vdW-DF3-opt2 predicts that a (0 1 0)-oriented La₂Co₂Ge₂N surface (C2/m, #12) (film thickness 3.9 Å) has a density of electronic states g(E) within roughly 0.2 eV on either side of the Fermi level of 0.775 states/eV per atom.
sX-LDA gives a (1 0 0)-oriented ordered AlP₀.₅As₀.₅ surface (Pca2₁, #29) (film thickness 6.8 Å) (remark: doubtful: it includes the strain energy of another functional's geometry) a surface energy σ of 0.56 J m-2.
HSE06 gives MAX-phase Ti₂GaN a density of electronic states g(E) within roughly 0.4 eV on either side of the Fermi level of 0.304 states/eV per atom.
PBEsol gives CaV₂O₅ (P2₁/m, #11) (remark: doubtful: it relaxed to a cell whose proportions differ from the given one's by over 8%) a maximum spin magnetic moment on a single atom of 0.691 Bohr magnetons.